phosphosilicate glass with one P to eight Si (modelled as Si32P4O74), one NO molecule, at one cell's lowest site, centred 3.29 Å from the nearest atom of the undisturbed glass, closest contact O to O 3.08 Å / r2SCAN on r2SCAN+rVV10 geometries (remark: not checked against measurements; the glass is a bond-switching model; the search can miss sites where the gas takes an electron or reacts) / ΔE_sol (free gas → dissolved state, negative if exothermic): -0.13 eV